Calculated properties

Calculations on CoCu [Pm-3m] with DFT-r2SCAN (remark: doubtful: it includes the strain energy of another functional's geometry) yield a total energy with respect to the P2/m structure of 182.2 meV atom⁻¹.